ordered SrIn$_{2.5}$Al$_{1.5}$ (P$\bar{4}$m2) by r²SCAN => formation energy -0.34 eV/atom
Na$_{6}$CrP$_{4}$ (P6$_{3}$mc) by r²SCAN => formation energy -0.45 eV/atom
Ta$_{3}$Ir (Pm$\bar{3}$n) by r²SCAN => formation energy -0.54 eV/atom
MgCrB$_{4}$ (Pbam) by r²SCAN => formation energy -0.29 eV/atom
Hf$_{2}$NiN (Cmcm) by r²SCAN => formation energy -1.12 eV/atom
TlSmP$_{2}$Se$_{6}$ (P2$_{1}$) by r2SCAN+rVV10 => formation energy -0.78 eV/atom
Fe$_{4}$Co$_{8}$GaGe$_{3}$ (R$\bar{3}$m) by r²SCAN => formation energy -0.23 eV/atom
Ca3Sn2N2 (P21/m) by r²SCAN => formation energy -0.76 eV/atom